## VAu5BeSb3 in P4/mmm
r2SCAN+rVV10 results
calculated band gap: 0.00 eV

## monoclinic TiGa2BaO6 in P21/c
r2SCAN results
calculated band gap: 3.98 eV